First-principles data

CMoN2Nb2 (space group No. 187)
functional: r²SCAN
formation energy: -0.91 eV per atom

SnO(SO4) (space group C2/c)
functional: HSE
computed least direct gap: 5.01 eV
computed band gap with spin-orbit coupling: 4.94 eV
density: 4.11 g/cm³
energy above competing phases: 17 meV/atom

CrB-type BV
functional: r²SCAN
shear modulus: 247 GPa
Young's modulus: 577 GPa

Na12Nb4O15(O2) (space group Cm)
functional: HSE
computed band gap: 4.72 eV

B10Hf7N2 (space group No. 187), (10-13) slab
functional: GGA-PBEsol
surface energy: 3.45 J/m²

ZrPb (space group Cmcm), (010) surface
functional: r²SCAN
work function: 4.04 eV

magnesium zinc molybdenum oxide MgZnMoO5 (space group No. 12)
functional: r²SCAN
electron self-trapping energy: 0.85 eV
depth of the self-trapped electron's level: 1.87 eV
self-trapping energy of an electron on a metal or metalloid: 0.85 eV

magnesium gallium sulfide MgGa2S4 (space group No. 166)
functional: HSE06+D3
formation energy: -1.08 eV per atom

Al5As3S3 (space group No. 7)
functional: r2SCAN+rVV10
formation energy: -0.88 eV per atom

silver copper oxide AgCuO2 (space group No. 12)
functional: r2SCAN+U+rVV10
density: 7.32 g/cm³
energy above competing phases: 47 meV/atom
states at Fermi level: 0.13 per eV per atom

scandium niobium oxide ScNbO4 (space group No. 12), (001) slab, on: cation
functional: r²SCAN
adsorption energy of H2O on a metal or metalloid ion: -0.70 eV
adsorption energy of NH3 on a metal or metalloid ion: -0.77 eV
adsorption energy of H2O on a metal or metalloid ion less that of NH3: 0.07 eV

BiCuBr4 (space group P-1)
functional: HSE
computed band gap: 2.84 eV

Li4ZnGa2SnO8 (space group P43212)
functional: r2SCAN+rVV10
magnetic moment: 0.00 μB per atom

AgAu7O24Se8 (space group No. 2)
functional: HSE
computed band gap: 1.02 eV

potassium lithium vanadium telluride KLi2VTe4 (space group No. 121)
functional: r2SCAN+rVV10
shear modulus: 7 GPa
Young's modulus: 20 GPa

intermetallic TaW2Pt (space group No. 129), (001) slab
functional: r²SCAN
surface energy: 2.19 J/m²

BiGeISe2 (space group No. 12), (10-1) slab
functional: r2SCAN+D4
surface energy: 0.25 J/m²

C18Ca3F2 (space group No. 8)
functional: r2SCAN+rVV10
bulk modulus: 141 GPa

GeMoO10V2 (space group No. 85)
functional: r2SCAN+U
swelling on filling with Li: 12.1 %
mean voltage on filling with Li: 2.89 V
energy above rivals once filled with Li: 77 meV per atom
Li atoms taken up per formula unit: 4
mean binding energy of Li in the voids: 2.89 eV

Cr2Si (space group I4/mmm)
functional: revTPSS
computed band gap: 0.00 eV

cerium nickel oxide Ce7Ni2O16 (space group No. 139)
functional: r2SCAN+U
volume: 12.9 Å³ per atom

Cu3S12Sb4Sr4 (space group No. 1)
functional: r2SCAN+rVV10
density: 4.51 g/cm³
energy above competing phases: 60 meV/atom
cohesive energy: 4.01 eV/atom
states at Fermi level: 0.30 per eV per atom

CuO4Sr2 (space group No. 2)
functional: r2SCAN+U+rVV10
density: 5.06 g/cm³
energy above competing phases: 49 meV/atom

ordered HfGe0.5Si0.5As (space group No. 115), (001) slab
functional: r²SCAN
work function: 5.14 eV